Calculated properties

Within r²SCAN, an O atom (bonded to 1 Ga and 2 Zn; 2.80 Å from the defect) at an O vacancy (charge +2; the missing O was bonded to 2 In, 1 Ga and 1 Zn; nearest metals Ga at 2.1 Å, Zn at 2.4 Å, In at 2.4 Å, In at 2.6 Å and Ga at 3.2 Å) in amorphous phase of In-Ga-Zn-O with 2:1:2 cation stoichiometry (remark: not checked against measurements; a learned potential made the glass; without the cell's charged background, about 0.2 eV higher per unit of positive charge; with the core hole its sign may differ) is found to have an initial-state O 1s core-level binding energy shift relative to the O average in the defect-free film of -0.24 eV and an initial-state oxygen 1s core-electron binding energy minus that of the same atom without the defect of 0.14 eV.